DFT (r2SCAN) gives AgNOF4 in P4/ncc a calculated band gap of 2.2 eV.
DFT (r2SCAN) predicts that K2ZrCl3F3 in P-3 has a bulk modulus of 14 GPa.
DFT (r2SCAN) predicts that Hf6CrMn3Ga2N2 in R-3m has a shear modulus of 102 GPa and a Young's modulus of 247 GPa.
the learned potential PET-MAD, at its own relaxed structure and not DFT's gives CuPtSe2 (copper platinum selenide) in F-43m a volume in a learned potential, at its own relaxed structure of 19.23 Å³ per atom, a formation energy in a learned potential, at its own relaxed structures of -0.089 eV per atom and an energy above rivals in a learned potential, at its own relaxed structures of 269 meV per atom.
DFT (r2SCAN) gives Mn3IrCu4 intermetallic in R-3m a volume of 13 Å³/atom.
r2SCAN+rVV10 gives NiPtS2 (nickel platinum sulfide) in C2/m a density of 8.29 g/cm³, an energy above competing phases of 173 meV/atom and a cohesive energy of 4.64 eV/atom.
DFT (r2SCAN) gives Ti2CoNi3ZnGa in R3m a bulk modulus of 176 GPa.
DFT (r2SCAN) predicts that Ag3VO4 (silver vanadium oxide) in R3m has a density of 6.16 g/cm³ and an energy above competing phases of 31 meV/atom.